Relaxed structures from a DFT study of Ru(acac)(CO) adsorbed on Al/Ru-terminated RuAl(110)

They can include metastable forms and reference structures, such as a clean host or a free molecule. Learned potentials proposed many of the starting structures, and made any amorphous part.

A slab (Al56C6H7O3Ru57), relaxed in rev-vdW-DF2 with the first 56 atoms held:
129
Lattice="14.6617 0 0 -4.8872 12.0953 0 0 0 25" pbc="T T F"
Al 3.665 0 6
Al 10.996 0 6
Ru 1.222 0.864 6
Ru 8.553 0.864 6
Al 6.109 1.728 6
Al 13.44 1.728 6
Ru 3.665 2.592 6
Ru 10.996 2.592 6
Al 1.222 3.456 6
Al 8.553 3.456 6
Ru -1.222 4.32 6
Ru 6.109 4.32 6
Al 3.665 5.184 6
Al 10.996 5.184 6
Ru 1.222 6.048 6
Ru 8.553 6.048 6
Al -1.222 6.912 6
Al 6.109 6.912 6
Ru 3.665 7.776 6
Ru 10.996 7.776 6
Al 1.222 8.639 6
Al 8.553 8.639 6
Ru -1.222 9.503 6
Ru 6.109 9.503 6
Al -3.665 10.367 6
Al 3.665 10.367 6
Ru 1.222 11.231 6
Ru 8.553 11.231 6
Al 0 0 8.116
Al 7.331 0 8.116
Ru 4.887 0.864 8.116
Ru 12.218 0.864 8.116
Al 2.444 1.728 8.116
Al 9.774 1.728 8.116
Ru 0 2.592 8.116
Ru 7.331 2.592 8.116
Al 4.887 3.456 8.116
Al 12.218 3.456 8.116
Ru 2.444 4.32 8.116
Ru 9.774 4.32 8.116
Al 0 5.184 8.116
Al 7.331 5.184 8.116
Ru -2.444 6.048 8.116
Ru 4.887 6.048 8.116
Al 2.444 6.912 8.116
Al 9.774 6.912 8.116
Ru 0 7.776 8.116
Ru 7.331 7.776 8.116
Al -2.444 8.639 8.116
Al 4.887 8.639 8.116
Ru 2.444 9.503 8.116
Ru 9.774 9.503 8.116
Al 0 10.367 8.116
Al 7.331 10.367 8.116
Ru -2.444 11.231 8.116
Ru 4.887 11.231 8.116
Al 3.661 0.008 10.212
Al 11.001 0.008 10.201
Ru 1.216 0.86 10.211
Ru 8.552 0.881 10.202
Al 13.438 1.732 10.212
Ru 3.66 2.578 10.216
Ru 10.999 2.603 10.206
Al 1.217 3.454 10.2
Al 8.538 3.455 10.236
Ru -1.226 4.323 10.213
Ru 6.121 4.315 10.217
Al 3.668 5.184 10.194
Al 10.994 5.184 10.206
Ru 1.214 6.048 10.215
Ru 8.555 6.046 10.212
Al -1.208 6.913 10.228
Al 6.11 6.913 10.199
Ru 3.664 7.785 10.212
Ru 10.996 7.768 10.212
Al 8.553 8.638 10.213
Ru -1.228 9.484 10.201
Ru 6.116 9.505 10.208
Al -3.671 10.359 10.194
Al 3.674 10.367 10.196
Ru 1.214 11.234 10.216
Ru 8.553 11.232 10.206
Al 6.102 1.73 10.301
Al 1.22 8.629 10.261
Al 7.435 -0.001 12.228
Al -0.116 10.407 12.237
Al 14.627 0.017 12.338
Ru 12.202 0.871 12.303
Al 2.448 1.731 12.334
Al 9.764 1.732 12.303
Ru 0.011 2.602 12.306
Al 4.869 3.487 12.257
Al 12.231 3.452 12.346
Ru 2.427 4.33 12.283
Ru 9.8 4.318 12.302
Al -0.014 5.196 12.349
Al 7.354 5.169 12.327
Ru 12.207 6.046 12.292
Ru 4.906 6.055 12.289
Al 2.479 6.899 12.302
Al 9.763 6.913 12.346
Ru 7.315 7.767 12.303
Al -2.425 8.627 12.332
Al 4.866 8.635 12.336
Ru 9.797 9.5 12.305
Al 7.371 10.356 12.337
Ru -2.516 11.236 12.276
Ru 4.95 11.201 12.282
Ru 0.033 7.761 12.437
Ru 2.431 9.502 12.396
Ru 4.873 0.868 12.492
Ru 7.299 2.605 12.569
C 1.171 9.434 14.002
Ru 1.291 11.372 14.153
O 5.459 1.204 14.453
C 6.277 2.321 14.544
O 0.543 8.481 14.501
C 7.698 2.162 14.785
H 4.58 3.661 14.858
H 8.2 3.078 15.109
H 10.398 0.581 15.162
C 8.313 0.974 15.324
C 5.571 3.437 15.289
H 6.166 4.36 15.286
O 2.884 11.919 15.38
C 9.706 1.063 15.881
H 10.037 2.098 16.032
H 5.411 3.115 16.333
H 9.77 0.497 16.819

A slab (Al56C6H7O3Ru57), relaxed in rev-vdW-DF2 with the first 56 atoms held:
129
Lattice="14.6617 0 0 -4.8872 12.0953 0 0 0 25" pbc="T T F"
Al 3.665 0 6
Al 10.996 0 6
Ru 1.222 0.864 6
Ru 8.553 0.864 6
Al 6.109 1.728 6
Al 13.44 1.728 6
Ru 3.665 2.592 6
Ru 10.996 2.592 6
Al 1.222 3.456 6
Al 8.553 3.456 6
Ru -1.222 4.32 6
Ru 6.109 4.32 6
Al 3.665 5.184 6
Al 10.996 5.184 6
Ru 1.222 6.048 6
Ru 8.553 6.048 6
Al -1.222 6.912 6
Al 6.109 6.912 6
Ru 3.665 7.776 6
Ru 10.996 7.776 6
Al 1.222 8.639 6
Al 8.553 8.639 6
Ru -1.222 9.503 6
Ru 6.109 9.503 6
Al -3.665 10.367 6
Al 3.665 10.367 6
Ru 1.222 11.231 6
Ru 8.553 11.231 6
Al 0 0 8.116
Al 7.331 0 8.116
Ru 4.887 0.864 8.116
Ru 12.218 0.864 8.116
Al 2.444 1.728 8.116
Al 9.774 1.728 8.116
Ru 0 2.592 8.116
Ru 7.331 2.592 8.116
Al 4.887 3.456 8.116
Al 12.218 3.456 8.116
Ru 2.444 4.32 8.116
Ru 9.774 4.32 8.116
Al 0 5.184 8.116
Al 7.331 5.184 8.116
Ru -2.444 6.048 8.116
Ru 4.887 6.048 8.116
Al 2.444 6.912 8.116
Al 9.774 6.912 8.116
Ru 0 7.776 8.116
Ru 7.331 7.776 8.116
Al -2.444 8.639 8.116
Al 4.887 8.639 8.116
Ru 2.444 9.503 8.116
Ru 9.774 9.503 8.116
Al 0 10.367 8.116
Al 7.331 10.367 8.116
Ru -2.444 11.231 8.116
Ru 4.887 11.231 8.116
Al 3.672 0.016 10.203
Ru 1.228 0.863 10.202
Ru 8.562 0.859 10.223
Al 13.442 1.706 10.25
Ru 3.67 2.59 10.205
Al 1.215 3.438 10.219
Al 8.557 3.456 10.197
Ru -1.226 4.31 10.246
Ru 6.116 4.315 10.205
Al 3.67 5.183 10.202
Al 10.991 5.186 10.212
Ru 1.229 6.046 10.193
Ru 8.551 6.053 10.204
Al -1.209 6.912 10.187
Al 6.101 6.906 10.198
Ru 3.656 7.772 10.213
Ru 11.003 7.777 10.208
Al 1.214 8.637 10.202
Al 8.552 8.637 10.201
Ru -1.228 9.511 10.205
Ru 6.092 9.498 10.208
Al -3.667 10.368 10.204
Al 3.673 10.365 10.219
Ru 1.204 11.23 10.197
Ru 8.546 11.236 10.213
Al 6.103 1.726 10.256
Ru 11.024 2.588 10.257
Al 6.113 12.086 10.286
Al 2.417 11.972 12.224
Al 2.413 1.764 12.303
Al 9.804 1.821 12.289
Ru -0.04 2.558 12.332
Al 4.858 3.508 12.29
Ru 2.431 4.337 12.288
Ru 9.689 4.385 12.302
Al 0.008 5.21 12.299
Al 7.257 5.164 12.342
Ru 4.862 6.085 12.305
Ru -2.453 6.168 12.274
Ru 7.326 7.723 12.294
Ru -0.021 7.778 12.297
Al 4.903 8.66 12.333
Ru 2.442 9.439 12.289
Ru 9.79 9.483 12.299
Al 7.353 10.269 12.266
Al 0.02 10.364 12.326
Ru -2.398 11.261 12.287
Al -4.813 12.04 12.274
Ru 4.845 0.896 12.418
Ru 7.28 2.601 12.409
Al 12.114 3.61 12.38
Al 2.412 6.892 12.351
Al 9.764 6.936 12.357
Al -2.432 8.721 12.355
Ru 4.908 11.228 12.471
Ru 12.334 0.672 12.605
C 6.672 1.435 13.948
O 13.141 3.224 13.908
Ru 8.521 0.807 14.097
C 13.07 1.917 14.382
O 5.576 1.22 14.502
O 5.271 11.696 14.494
C 11.742 1.396 14.563
C 6.599 12.079 14.6
H 10.896 2.093 14.655
H 0.497 2.061 14.918
H 7.027 10.04 15.116
C -0.435 1.631 15.318
H 8.44 11.1 15.281
C 7.356 11.049 15.41
H 14.392 0.566 15.502
H -0.645 2.125 16.284
H 7.113 11.185 16.479

A slab (Al56C6H7O3Ru57), relaxed in rev-vdW-DF2 with the first 56 atoms held:
129
Lattice="14.6617 0 0 -4.8872 12.0953 0 0 0 25" pbc="T T F"
Al 3.665 0 6
Al 10.996 0 6
Ru 1.222 0.864 6
Ru 8.553 0.864 6
Al 6.109 1.728 6
Al 13.44 1.728 6
Ru 3.665 2.592 6
Ru 10.996 2.592 6
Al 1.222 3.456 6
Al 8.553 3.456 6
Ru -1.222 4.32 6
Ru 6.109 4.32 6
Al 3.665 5.184 6
Al 10.996 5.184 6
Ru 1.222 6.048 6
Ru 8.553 6.048 6
Al -1.222 6.912 6
Al 6.109 6.912 6
Ru 3.665 7.776 6
Ru 10.996 7.776 6
Al 1.222 8.639 6
Al 8.553 8.639 6
Ru -1.222 9.503 6
Ru 6.109 9.503 6
Al -3.665 10.367 6
Al 3.665 10.367 6
Ru 1.222 11.231 6
Ru 8.553 11.231 6
Al 0 0 8.116
Al 7.331 0 8.116
Ru 4.887 0.864 8.116
Ru 12.218 0.864 8.116
Al 2.444 1.728 8.116
Al 9.774 1.728 8.116
Ru 0 2.592 8.116
Ru 7.331 2.592 8.116
Al 4.887 3.456 8.116
Al 12.218 3.456 8.116
Ru 2.444 4.32 8.116
Ru 9.774 4.32 8.116
Al 0 5.184 8.116
Al 7.331 5.184 8.116
Ru -2.444 6.048 8.116
Ru 4.887 6.048 8.116
Al 2.444 6.912 8.116
Al 9.774 6.912 8.116
Ru 0 7.776 8.116
Ru 7.331 7.776 8.116
Al -2.444 8.639 8.116
Al 4.887 8.639 8.116
Ru 2.444 9.503 8.116
Ru 9.774 9.503 8.116
Al 0 10.367 8.116
Al 7.331 10.367 8.116
Ru -2.444 11.231 8.116
Ru 4.887 11.231 8.116
Al 1.183 8.601 10.147
Ru 1.222 0.849 10.201
Ru 8.557 0.888 10.212
Al 6.091 1.724 10.224
Al 13.441 1.725 10.209
Ru 3.669 2.588 10.211
Ru 11.003 2.594 10.206
Al 1.217 3.444 10.201
Al 8.572 3.477 10.198
Ru -1.221 4.319 10.207
Ru 6.123 4.322 10.2
Al 3.675 5.186 10.206
Al 11.002 5.185 10.209
Ru 1.225 6.03 10.206
Ru 8.563 6.062 10.201
Al -1.227 6.913 10.2
Al 6.116 6.907 10.204
Ru 3.672 7.786 10.233
Ru 10.993 7.777 10.209
Al 8.549 8.65 10.193
Ru -1.224 9.519 10.236
Ru 6.1 9.508 10.24
Al -3.667 10.365 10.223
Al 3.672 10.393 10.187
Ru 8.548 11.232 10.213
Al 6.103 12.094 10.229
Al 3.673 0.009 10.258
Ru 1.207 11.204 10.305
Al 7.309 0.175 12.244
Ru 12.221 0.883 12.303
Al 2.403 1.745 12.287
Al 9.784 1.723 12.323
Ru -0.018 2.593 12.303
Ru 7.337 2.71 12.273
Al 4.865 3.498 12.319
Al 12.217 3.467 12.344
Ru 2.43 4.309 12.289
Ru 9.787 4.319 12.305
Al -0.005 5.171 12.347
Al 7.359 5.254 12.336
Ru 4.907 6.043 12.308
Ru -2.431 6.055 12.3
Al 2.467 6.86 12.346
Al 9.8 6.898 12.344
Ru 0.032 7.748 12.267
Ru 7.369 7.796 12.293
Al -2.441 8.636 12.33
Ru 2.439 9.435 12.253
Ru 9.74 9.481 12.299
Ru -2.466 11.24 12.343
Al 9.762 12.086 12.331
Al 4.935 8.588 12.351
Al 7.314 10.403 12.36
Ru 4.832 0.96 12.529
Al 0.014 10.329 12.471
Ru 4.843 11.142 12.473
Ru 2.741 10.802 14.126
O 0.438 10.713 14.295
H -2.359 10.882 14.268
C 4.75 10.786 14.435
C -0.336 11.869 14.405
C 5.133 1.044 14.76
C -1.722 11.571 14.924
H 4.418 1.81 15.072
H 2.596 0.382 15.155
H 7.613 3.035 15.197
C 6.45 1.247 15.284
O 7.344 0.343 15.358
O 5.35 10.651 15.452
C 6.83 2.592 15.84
H -1.636 10.951 15.836
H 5.982 3.285 15.887
H 7.275 2.465 16.838

A slab (Al56C6H7O3Ru57), relaxed in rev-vdW-DF2 with the first 56 atoms held:
129
Lattice="14.6617 0 0 -4.8872 12.0953 0 0 0 25" pbc="T T F"
Al 3.665 0 6
Al 10.996 0 6
Ru 1.222 0.864 6
Ru 8.553 0.864 6
Al 6.109 1.728 6
Al 13.44 1.728 6
Ru 3.665 2.592 6
Ru 10.996 2.592 6
Al 1.222 3.456 6
Al 8.553 3.456 6
Ru -1.222 4.32 6
Ru 6.109 4.32 6
Al 3.665 5.184 6
Al 10.996 5.184 6
Ru 1.222 6.048 6
Ru 8.553 6.048 6
Al -1.222 6.912 6
Al 6.109 6.912 6
Ru 3.665 7.776 6
Ru 10.996 7.776 6
Al 1.222 8.639 6
Al 8.553 8.639 6
Ru -1.222 9.503 6
Ru 6.109 9.503 6
Al -3.665 10.367 6
Al 3.665 10.367 6
Ru 1.222 11.231 6
Ru 8.553 11.231 6
Al 0 0 8.116
Al 7.331 0 8.116
Ru 4.887 0.864 8.116
Ru 12.218 0.864 8.116
Al 2.444 1.728 8.116
Al 9.774 1.728 8.116
Ru 0 2.592 8.116
Ru 7.331 2.592 8.116
Al 4.887 3.456 8.116
Al 12.218 3.456 8.116
Ru 2.444 4.32 8.116
Ru 9.774 4.32 8.116
Al 0 5.184 8.116
Al 7.331 5.184 8.116
Ru -2.444 6.048 8.116
Ru 4.887 6.048 8.116
Al 2.444 6.912 8.116
Al 9.774 6.912 8.116
Ru 0 7.776 8.116
Ru 7.331 7.776 8.116
Al -2.444 8.639 8.116
Al 4.887 8.639 8.116
Ru 2.444 9.503 8.116
Ru 9.774 9.503 8.116
Al 0 10.367 8.116
Al 7.331 10.367 8.116
Ru -2.444 11.231 8.116
Ru 4.887 11.231 8.116
Ru 1.22 0.862 10.21
Ru 8.564 0.865 10.206
Al 6.104 1.728 10.198
Al 13.451 1.736 10.203
Ru 3.66 2.588 10.211
Ru 11.01 2.59 10.207
Al 1.22 3.454 10.215
Al 8.565 3.457 10.201
Ru -1.221 4.321 10.206
Ru 6.115 4.333 10.239
Al 3.66 5.177 10.213
Al 10.996 5.185 10.208
Ru 1.21 6.042 10.201
Ru 8.55 6.057 10.227
Al -1.231 6.907 10.194
Al 6.114 6.922 10.188
Ru 11 7.773 10.209
Al 1.207 8.64 10.197
Al 8.582 8.668 10.152
Ru -1.233 9.496 10.203
Al -3.673 10.366 10.213
Ru 1.214 11.22 10.214
Ru 8.551 11.249 10.208
Al -1.225 12.091 10.205
Al 6.098 12.082 10.214
Ru 3.656 7.772 10.272
Ru 6.108 9.485 10.272
Al 3.664 10.38 10.277
Al 7.292 0.051 12.276
Ru 4.861 0.874 12.299
Ru 12.23 0.882 12.28
Al 9.787 1.731 12.329
Ru 0 2.573 12.313
Ru 7.347 2.588 12.284
Al 4.891 3.438 12.344
Al 12.247 3.463 12.344
Ru 2.43 4.308 12.298
Ru 9.807 4.298 12.307
Al 0.009 5.16 12.344
Ru -2.422 6.047 12.304
Al 2.418 6.877 12.326
Al 9.825 6.876 12.349
Ru -0.02 7.748 12.271
Ru 7.429 7.781 12.323
Al -2.466 8.651 12.342
Ru 9.738 9.481 12.297
Al -0.068 10.363 12.315
Al 7.31 10.409 12.324
Ru -2.469 11.243 12.303
Al 2.435 1.73 12.352
Al 7.406 5.15 12.359
Ru 4.968 5.996 12.416
Al 4.778 8.671 12.374
Ru 2.346 9.62 12.395
Al 9.765 12.076 12.353
Ru 4.86 11.27 12.462
O 3.393 8.567 13.955
Ru 6.059 7.627 14.187
C 5.117 5.805 14.365
C 3.054 9.79 14.435
C 4.151 10.794 14.535
H 3.789 11.766 14.892
C 5.471 10.517 15.01
O 5.987 9.318 15.178
H 1.199 9.09 15.289
H 10.774 0.506 15.447
O 4.878 5.276 15.403
H 7.326 11.535 15.447
C 2.009 9.795 15.523
H 1.582 10.798 15.657
C 6.26 11.602 15.702
H 2.479 9.49 16.477
H 6.169 11.445 16.791

A slab (Al56C6H7O3Ru57), relaxed in rev-vdW-DF2 with the first 56 atoms held:
129
Lattice="14.6617 0 0 -4.8872 12.0953 0 0 0 25" pbc="T T F"
Al 3.665 0 6
Al 10.996 0 6
Ru 1.222 0.864 6
Ru 8.553 0.864 6
Al 6.109 1.728 6
Al 13.44 1.728 6
Ru 3.665 2.592 6
Ru 10.996 2.592 6
Al 1.222 3.456 6
Al 8.553 3.456 6
Ru -1.222 4.32 6
Ru 6.109 4.32 6
Al 3.665 5.184 6
Al 10.996 5.184 6
Ru 1.222 6.048 6
Ru 8.553 6.048 6
Al -1.222 6.912 6
Al 6.109 6.912 6
Ru 3.665 7.776 6
Ru 10.996 7.776 6
Al 1.222 8.639 6
Al 8.553 8.639 6
Ru -1.222 9.503 6
Ru 6.109 9.503 6
Al -3.665 10.367 6
Al 3.665 10.367 6
Ru 1.222 11.231 6
Ru 8.553 11.231 6
Al 0 0 8.116
Al 7.331 0 8.116
Ru 4.887 0.864 8.116
Ru 12.218 0.864 8.116
Al 2.444 1.728 8.116
Al 9.774 1.728 8.116
Ru 0 2.592 8.116
Ru 7.331 2.592 8.116
Al 4.887 3.456 8.116
Al 12.218 3.456 8.116
Ru 2.444 4.32 8.116
Ru 9.774 4.32 8.116
Al 0 5.184 8.116
Al 7.331 5.184 8.116
Ru -2.444 6.048 8.116
Ru 4.887 6.048 8.116
Al 2.444 6.912 8.116
Al 9.774 6.912 8.116
Ru 0 7.776 8.116
Ru 7.331 7.776 8.116
Al -2.444 8.639 8.116
Al 4.887 8.639 8.116
Ru 2.444 9.503 8.116
Ru 9.774 9.503 8.116
Al 0 10.367 8.116
Al 7.331 10.367 8.116
Ru -2.444 11.231 8.116
Ru 4.887 11.231 8.116
Al 3.67 0.002 10.198
Al 11.002 0 10.198
Ru 1.231 0.863 10.216
Ru 8.548 0.853 10.204
Al 6.099 1.723 10.201
Al 13.45 1.733 10.191
Ru 3.663 2.593 10.214
Ru 11.007 2.578 10.21
Al 8.572 3.438 10.2
Al 1.22 3.458 10.212
Ru -1.218 4.334 10.235
Ru 6.121 4.321 10.248
Al 3.667 5.178 10.202
Al 11.002 5.157 10.226
Ru 8.523 6.024 10.229
Ru 1.226 6.054 10.209
Al -1.218 6.91 10.219
Al 6.108 6.931 10.226
Ru 3.663 7.77 10.205
Ru 10.998 7.792 10.201
Al 1.224 8.642 10.209
Ru -1.217 9.506 10.211
Ru 6.1 9.507 10.205
Al -3.67 10.367 10.222
Al 3.656 10.358 10.199
Ru 1.222 11.232 10.207
Ru 8.571 11.238 10.216
Al 8.546 8.65 10.276
Al 9.765 6.867 12.143
Al 7.306 0.006 12.339
Ru 4.866 0.856 12.309
Ru 12.235 0.905 12.293
Al 9.772 1.688 12.307
Ru -0.02 2.564 12.301
Ru 7.315 2.587 12.257
Al 12.204 3.493 12.313
Ru 9.768 4.223 12.306
Ru 2.454 4.316 12.306
Al 0.032 5.17 12.338
Ru 4.88 6.01 12.289
Al 2.452 6.91 12.335
Ru 0.028 7.779 12.294
Al 4.863 8.616 12.319
Al -2.443 8.664 12.314
Ru 2.449 9.513 12.308
Al 0.009 10.361 12.338
Al 7.311 10.439 12.26
Ru -2.416 11.25 12.288
Ru 4.864 11.219 12.28
Al -4.87 12.066 12.338
Al 2.426 1.739 12.351
Al 4.887 3.438 12.365
Ru -2.398 6.064 12.448
Al 7.347 5.268 12.498
Ru 7.28 7.893 12.473
Ru 9.777 9.475 12.491
O 8.65 5.15 13.935
Ru 10.649 7.573 14.237
C -2.414 6.348 14.446
C 7.737 7.242 14.515
C 7.92 8.651 14.528
O 9.24 9.102 14.466
C 8.945 6.35 14.588
H 6.853 6.838 15.027
H 7.081 10.613 14.974
H 6 9.24 15.328
C 7.045 9.574 15.34
O -1.794 5.958 15.385
H 10.037 5.161 16.042
C 9.581 6.154 15.955
H 10.397 6.908 16.192
H 7.411 9.578 16.382
H 8.848 6.329 16.759
